DFT results

According to HSE06-D3(BJ) on r2SCAN+rVV10 geometries, a bilayer of GaSe-type GaInS2 (S-In-Ga-S from the bottom) on HfSe2 in AbC BaaB stacking (stacking listed bottom to top, anions in uppercase, layers strained to a common in-plane lattice constant) (remark: not checked against measurements) has an electrostatic potential jump from the vacuum below to the vacuum above of 346.0 mV.
According to rev-vdW-DF2, an antiparallel bilayer of H-WTe2 on PtS2 in AbC BaB stacking (sites lettered from the bottom, anions in capitals, strained to a common lattice) (remark: not checked against measurements) has an electrostatic potential jump from the vacuum below to the vacuum above of 312.1 mV, an in-plane rigid-layer mode frequency of 15.2 1/cm and a rigid-layer breathing mode frequency of 26.1 1/cm.